formula & space group & case & method & remark & average DOS within approximately ±0.4 eV of the Fermi level [states/eV per atom] \\
\hline
Hf3ZrC2N2 & P4mm & B substituting for C (next to 5 Hf and 1 Zr), 1 in 8 & GGA-PBEsol & doubtful: the k-mesh, or the interpolation on it, may be too coarse & 0.189 \\
Cs$_2$PdCuCl$_6$ & I4/mmm & - & HSE06 hybrid DFT & - & 0.204 \\
La2CoZnBi & P4/mmm & - & HSE06 hybrid DFT & - & 0.310 \\
LaIrSiN & P4/nmm & oxygen incorporated on the nitrogen sublattice (ON), on 1 of 8 sublattice sites & HSE06 hybrid DFT & - & 0.224 \\
V$_5$B$_2$C & I4/mcm & - & HSE06 hybrid DFT & - & 0.319 \\
In$_4$GaAlSb$_6$ & C2 & tin incorporated on the indium sublattice (SnIn) (site 1 of 4), 12.5% Sn-doped & r²SCAN+SOC & - & 0.388 \\
In$_3$S$_4$ & I4$_1$/amd & sodium incorporated on the indium sublattice (NaIn) (6-fold site), on 1 of 12 sublattice sites & r2SCAN meta-GGA & - & 0.199 \\
TiMoAlN & P-3m1 & oxygen incorporated on the nitrogen sublattice (ON) (next to 6 Mo), on 1 of 8 sublattice sites & r2SCAN meta-GGA & - & 0.501 \\